Calculated properties

compound	case	method	lattice strain Δd/d_0 of the (001) planes [%]
anatase TiO₂	(001) in-plane biaxial strain of +2%	DFT (PBEsol)	-2.767